Simulation summary

- Sc2Zn16Si (space group #160): DFT-r2SCAN 400–700 nm absorption cross section per volume of a sphere in water in the small-particle limit 8.2 μm²/μm³, 700–1350 nm absorption cross section per volume of a sphere in water in the small-particle limit 4.1 μm²/μm³
- Sr2CuAuAs2 (space group #187): DFT-r2SCAN 400–700 nm absorption cross section per volume of a sphere in water in the small-particle limit 11 μm²/μm³, 700–1350 nm absorption cross section per volume of a sphere in water in the small-particle limit 2.0 μm²/μm³
- TiVGaC (space group #187): DFT-r2SCAN 400–700 nm absorption cross section per volume of a sphere in water in the small-particle limit 12 μm²/μm³, 700–1350 nm absorption cross section per volume of a sphere in water in the small-particle limit 4.8 μm²/μm³
- beta′-AgCd: DFT-r2SCAN 400–700 nm absorption cross section per volume of a sphere in water in the small-particle limit 18 μm²/μm³, 700–1350 nm absorption cross section per volume of a sphere in water in the small-particle limit 0.89 μm²/μm³
- NbBS (space group #164): r²SCAN+rVV10 400–700 nm absorption cross section per volume of a sphere in water in the small-particle limit 11 μm²/μm³, 700–1350 nm absorption cross section per volume of a sphere in water in the small-particle limit 6.4 μm²/μm³
- ScHfIrPt (space group #216): DFT-r2SCAN 400–700 nm absorption cross section per volume of a sphere in water in the small-particle limit 25 μm²/μm³, 700–1350 nm absorption cross section per volume of a sphere in water in the small-particle limit 5.3 μm²/μm³
- Ca6MgGa5 (space group #65): DFT-r2SCAN 400–700 nm absorption cross section per volume of a sphere in water in the small-particle limit 23 μm²/μm³, 700–1350 nm absorption cross section per volume of a sphere in water in the small-particle limit 7.1 μm²/μm³
- VNi2Al3 (space group #123): DFT-r2SCAN 400–700 nm absorption cross section per volume of a sphere in water in the small-particle limit 16 μm²/μm³, 700–1350 nm absorption cross section per volume of a sphere in water in the small-particle limit 4.2 μm²/μm³
- Ba4Hg3Tl (space group #139): DFT-r2SCAN 400–700 nm absorption cross section per volume of a sphere in water in the small-particle limit 42 μm²/μm³, 700–1350 nm absorption cross section per volume of a sphere in water in the small-particle limit 6.3 μm²/μm³
- YCu (space group Pm-3m): DFT-r2SCAN 400–700 nm absorption cross section per volume of a sphere in water in the small-particle limit 30 μm²/μm³, 700–1350 nm absorption cross section per volume of a sphere in water in the small-particle limit 6.0 μm²/μm³
- LaYIr2P2O2 (space group #99): DFT-r2SCAN 400–700 nm absorption cross section per volume of a sphere in water in the small-particle limit 11 μm²/μm³, 700–1350 nm absorption cross section per volume of a sphere in water in the small-particle limit 7.6 μm²/μm³
- CaAu4ZnGa2 (space group #166): DFT-r2SCAN 400–700 nm absorption cross section per volume of a sphere in water in the small-particle limit 17 μm²/μm³, 700–1350 nm absorption cross section per volume of a sphere in water in the small-particle limit 2.8 μm²/μm³